Simulation summary

| Crystal | System | Functional | Remark | Gallium-71 quadrupolar coupling C_Q [MHz] |
|---|---|---|---|---|
| a-InGaZnO4 at a low density of 5.53 g/cm³ | Ga atom (bonded to 4 O; 3.44 Å from the defect) at interstitial H (charge +1; as a hydroxyl; nearest metals Zn at 2.3 Å, Ga at 2.4 Å, Zn at 2.8 Å, Zn at 2.9 Å and Zn at 3.1 Å) | HSE06 on r²SCAN geometries | such values missed their lab check; a learned potential made the glass | 22.2 |